Q: What does the RPA on parting layers (on PBEsol's orbitals, with r2SCAN+D4's spacing and relaxation) give for MoO2Br2 [Cc]?
A: The exfoliation energy by the RPA is 11.6 meV/Å².

Q: What does the RPA on parting layers (on PBEsol's orbitals, with r2SCAN+rVV10's spacing and relaxation) give for SnPO3F [P21/c]?
A: The exfoliation energy by the RPA is 14.5 meV/Å².

Q: What does the RPA on parting layers (on PBEsol's orbitals, with optB86b-vdW's spacing and relaxation) give for MoTeSe [No. 164]?
A: The exfoliation energy by the RPA is 22.0 meV/Å².

Q: What does the RPA on parting layers (on PBEsol's orbitals, with r2SCAN+D4's spacing and relaxation) give for LiNO2·H2O [No. 14]?
A: The exfoliation energy by the RPA is 30.0 meV/Å².

Task: estimate the the RPA on parting layers (on PBEsol's orbitals, with r2SCAN+rVV10's spacing and relaxation) result for Ca3Bi2Te6 [No. 166].
Answer: exfoliation energy by the RPA 17.0 meV/Å²

Q: What does the RPA on parting layers (on PBEsol's orbitals, with r2SCAN+rVV10's spacing and relaxation) give for TlI-type SnS?
A: The exfoliation energy by the RPA is 28.9 meV/Å².

Q: What does the RPA on parting layers (on PBEsol's orbitals, with r2SCAN+rVV10's spacing and relaxation) give for Na2Mg(SO3)2·2H2O [No. 2]?
A: The exfoliation energy by the RPA is 24.8 meV/Å².

Q: What does the RPA on parting layers (on PBEsol's orbitals, with r2SCAN+rVV10's spacing and relaxation) give for CrSiS3 [R-3]?
A: The exfoliation energy by the RPA is 17.5 meV/Å².

Q: What does the RPA on parting layers (on PBEsol's orbitals, with r2SCAN+rVV10's spacing and relaxation) give for AlTeI [No. 62]?
A: The exfoliation energy by the RPA is 10.8 meV/Å².

Task: estimate the the RPA on parting layers (on PBEsol's orbitals, with r2SCAN+rVV10's spacing and relaxation) result for ZnS2O6F2 [No. 147].
Answer: exfoliation energy by the RPA 7.0 meV/Å²

Task: estimate the the RPA on parting layers (on PBEsol's orbitals, with r2SCAN+D4's spacing and relaxation) result for GeAsSe [No. 52].
Answer: exfoliation energy by the RPA 17.6 meV/Å²

Q: What does the RPA on parting layers (on PBEsol's orbitals, with r2SCAN+D4's spacing and relaxation) give for YO(NO3) [No. 54]?
A: The exfoliation energy by the RPA is 9.7 meV/Å².

Task: estimate the the RPA on parting layers (on PBEsol's orbitals, with r2SCAN+D4's spacing and relaxation) result for AgAuCl4 [No. 15].
Answer: exfoliation energy by the RPA 12.1 meV/Å²